DFT results

With HSE06, we obtain for Rb₂NiP₂ in Cmcm, #63 a computed minimum direct band gap of 2.01 eV.